First-principles data

crystal & symmetry & case & theory & residual resistivity per atomic percent in the dilute limit [μΩ cm per at.%] \\
\hline
Rh (rhodium metal) & Fm-3m & off-center B on the Rh site & r2SCAN + defect scattering theory & 3.55 \\